First-principles data

Within DFT-r2SCAN, a near-interface V_O–H complex for SiO2 on polar-face 4H-SiC (3.1 Å deep in amorphous SiO2 measured from interface 1, SiO2 on the (0001) Si face of 4H-SiC) (remark: one site in one model; not checked against measurements) is found to have an energy change on passivation with the atomic chemical potential set by H2 molecules and the Fermi level at the center of the 4H-SiC bandgap (negative if energy is released) of -0.25 eV.
Within PBEsol ΔSCF on r2SCAN+rVV10 geometries, a surface W atom (bonded to 10 W, and to C of the adsorbate; level with the adsorbate-free surface's top heavy atom; one of 3 alike) beside the adsorbed product of the step AlMe* → Al* + Me* (earlier: AlMe3 monomer dissociates at its bond to Me, then the fragment gives Me to the face) on bare W(110) surface (at a coverage of 0.88/nm²) (remark: its lab check passed, but had no case like this; the product may have lower forms) is found to have a W 4f7/2 BE (vs. E_F, one-point calibration to experiment) of 31.20 eV and a W 4f7/2 CLS relative to the substrate component of -0.19 eV.
Within r2SCAN+rVV10, (Mg, Ti)-codoped w-GaN with Mg on 8.33% and Ti on 8.33% of cation sites (biaxially strained (-2%) (0001) film, single Ga40Mg4Ti4N48 SQS, coherent polarization reversal through the layered hexagonal phase) (remark: not checked against measurements) is found to have a ferroelectric switching barrier of 574.2 meV per formula unit, an energy of the switched state referenced to the as-built state, dopants staying on the same sites of 3.3 meV per formula unit and a ferroelectric polarization P_s along c, half of the total reversal 2P_s of 139.5 μC cm⁻².
The reaction Zr-O-H* + SiH3(NiPr2) → Zr-O-SiH3* + HNiPr2 (next cycle's ligand exchange; following O-H* + ZrCl4 → O-ZrCl3* + HCl and then O-ZrCl3* + H2O → O-ZrCl2(OH)* + HCl and then O-ZrCl2(OH)* + H2O → O-ZrCl(OH)2* + HCl and then O-ZrCl(OH)2* + H2O → O-Zr(OH)3* + HCl; the grafted Zr is bonded to one O and one OH of the surface) on α-cristobalite SiO2(101) with 4.9 single silanols per nm² (1.63 nm² cell) was studied in r2SCAN+rVV10 (remark: not checked against measurements), where its initial-state adsorption energy ΔE_ads (negative if energetically favourable) equals -1.04 eV and its final-state energy with the by-product desorbed, referenced to the isolated reactants equals -0.80 eV.
The Fe_Bi defect in BiSbTe3 (P2/m, no. 10) (ordered alloy) was studied in r2SCAN+rVV10 with HSE06 band edges (remark: an unsure finite-size correction; such peaks were too low in GaN; this method missed its lab check on levels), where its E_em (radiative e⁻ capture, initial charge 0) equals 0.32 eV.
Within HSE06 on r2SCAN geometries, an O atom (bonded to 3 In and 1 Zn; 3.88 Å from the defect) at an O vacancy (charge +2; the missing O was bonded to 1 In, 2 Ga and 1 Zn; nearest metals Zn at 2.4 Å, Ga at 2.5 Å, In at 2.8 Å, Ga at 2.9 Å and Ga at 3.5 Å) in amorphous indium gallium zinc oxide with an atomic ratio of In:Ga:Zn = 3:2:1 (remark: such values missed their lab check; a learned potential made the glass) is found to have a ¹⁷O NMR quadrupolar coupling parameter C_Q of -2.49 MHz.
Within LAK with a full core hole on r2SCAN geometries, an O atom (neighbours Ga at 1.81 Å (which has 4 O), In at 2.11 Å (5 O), In at 2.18 Å (5 O)) in amorphous indium gallium zinc oxide with an atomic ratio of In:Ga:Zn = 2:3:1 (quenched structure 7, no defects, broadening of 1 eV, energy axis shifted so the ZnO peak matches experiment) (remark: not checked against measurements; a learned potential made the glass) is found to have a cross section at the 1st of 3 maxima in the O K-edge NEXAFS spectrum of 0.98 Mb, a peak absorption cross section at the oxygen K edge (2nd peak out of 3) of 0.75 Mb and an O K-edge XANES peak cross-section (peak 3 of 3) of 0.36 Mb.
Within PBE0-D3(BJ)//ωB97X-D3(BJ), the reactant complex of the gas-phase protolysis Al(CH3CH(CH3)O)(CH3)2 + CH3OH → Al(CH3CH(CH3)O)(CH3O)(CH3) + CH4 (total electron spin 0) (remark: not checked against measurements) is found to have a ΔH(298 K) relative to separated reactants of -81.2 kJ/mol.